Calculations on the neutral point defect Te_i in trigonal Hf2TaSe3Te3 (#156) (36-atom supercell, elemental reference states) with r2SCAN+D3(BJ)-ATM (remark: doubtful: it includes the strain energy of another functional's geometry) yield a formation energy E_f of 1.82 eV.
With LDA, we obtain for the point defect W_Pu in cubic Laves phase PuIr2 (1 of 8 replaced) an average DOS within approximately ±0.4 eV of the Fermi level of 2.092 states/eV per atom, a spin polarisation near the Fermi level of 60.56 %, a net spin magnetisation per cell of 32.15 Bohr magnetons and a largest local spin magnetic moment μ_spin of 4.632 Bohr magnetons.
Calculations on cubic VIrCoAl (#216) with SevenNet-0 (machine-learned potential) yield a lowest zone-centre optic mode frequency (negative when imaginary) of 15.73 cm-1.
Calculations on monoclinic Ca2LaCu4Ga2 (#12) with r2SCAN+rVV10 yield an average DOS within approximately ±0.4 eV of the Fermi level of 0.543 states/eV per atom.
Calculations on the neutral point defect v_As (next to 6 Hf) in hexagonal SrHf3As4 (#194) (48-atom supercell, elemental reference states) with rev-vdW-DF2 (remark: doubtful: it includes the strain energy of another functional's geometry) yield a formation energy E_f of 3.00 eV.
Calculations on tetragonal AgCu4 (110) (#139) (slab thickness = 5.6 Å) with PBEsol yield a vacuum work function of 4.68 eV.
With PBEsol, we obtain for hexagonal Ag3Cu (10-10) (#194) (slab thickness = 9.7 Å) an average DOS within approximately ±0.2 eV of the Fermi level of 0.279 states/eV per atom.
Calculations on rhombohedral CoPt2Ni (11-20) (#166) (slab thickness = 5.3 Å) with r2SCAN yield a surface formation energy of 2.10 J/m2.